DFT results

ZnAlAsS (Pmn21), Cu on Zn's site by r2SCAN, against HSE06's band edges -> Cu acceptor ionization energy 0.70 eV, deepest defect level measured from the nearest band edge 0.70 eV
AlPSeZn (Pmn21), substitutional Cu impurity at the Zn site (CuZn) by r2SCAN, against HSE06's band edges -> Cu acceptor ionization energy 0.90 eV, deepest defect level measured from the nearest band edge 0.90 eV